DFT results

crystal	symmetry	system	method	remark	result	measured
PbTi$_{2}$O$_{6}$	C2/m	-	r²SCAN	-	net spin moment 0.0 Bohr magnetons per atom	-
Cu$_{3}$GaAl$_{10}$O$_{18}$	C2/m	-	r²SCAN	-	formation enthalpy -2.8 eV per atom	-
LiCaYMg$_{3}$N$_{4}$ (0 1 0) surface	Pc	-	r²SCAN+rVV10	-	surface energy per unit area 1.7 J m-2	-
ordered Na$_{0.8}$Li$_{0.2}$F	I4/m	face: (0 0 1)	r²SCAN+rVV10	-	proportion of the equilibrium crystal habit covered by {001} faces 34 %	-
Sc2Pt11Bi4	Amm2	-	r²SCAN	-	formation enthalpy -0.6 eV per atom	-
Ta$_{3}$N$_{2}$	R$\bar{3}$c	-	r²SCAN	-	formation enthalpy -1.1 eV per atom	-
AuInSe$_{2}$	R$\bar{3}$m	neutral vacancy on the In sublattice (V$_{\mathrm{In}}$)	r²SCAN	unsure	vacancy-induced Δμ$_{tot}$ 0.00 μ_B	-
HfZrCS	P$\bar{3}$m1	-	r²SCAN	-	formation enthalpy -1.5 eV per atom	-
Lu$_{8}$Si$_{8}$O$_{27}$	P1	neutral vacancy on the Si sublattice (V$_{\mathrm{Si}}$), Si-rich	r²SCAN	-	defect formation enthalpy ΔH$_{f}$ 5.0 eV	-
Sr3Fe2O7	I4/mmm	-	r²SCAN+U	the magnetic order is undecided	net spin moment 0.7 Bohr magnetons per atom	-
4H-SiC	P6$_{3}$mc	-	HISS	-	band gap calculated with HISS 3.68 eV; theoretical excess of the smallest direct bandgap over the fundamental bandgap at the HISS level 1.32 eV	band gap = 3.27 eV (4H, indirect)
LuAlO$_{3}$	P6$_{3}$/mmc	-	r²SCAN	-	net spin moment 0.0 Bohr magnetons per atom	-